At the r2SCAN meta-GGA level, a (103)-oriented BaInPdPtTl surface in #129 shows a surface energy σ of 0.73 J/m^2. At the r2SCAN meta-GGA level, FeNi3 in Pmmn shows an E_f of -0.09 eV/atom. According to r²SCAN+rVV10, LiGeSi2As3 in C2/m has a magnetization M of 0.00 Bohr magnetons per atom. At the r2SCAN meta-GGA level, a (110)-oriented NZr2 surface in #123 shows a work function φ of 3.18 eV.